[vdW-DF-cx] MnCu₂Zn₆ [C2/m], (010) facet, 5.7 Å thick film (remark: not the ground state; doubtful: it includes the strain energy of another functional's geometry): specific surface energy = 1.88 J/m2
[DFT-PBEsol] RuAl₈ [I4/mmm], (110) facet, 11.9 Å thick film: specific surface energy = 1.21 J/m2
[DFT-r2SCAN] NiAuZn₃ [P2₁/m], (010) facet, 5.5 Å thick film: specific surface energy = 1.40 J/m2
[r²SCAN+SOC] AuGa [P6₃/mmc], (11-20) facet, 7.7 Å thick film (remark: doubtful: it includes the strain energy of another functional's geometry): specific surface energy = 0.88 J/m2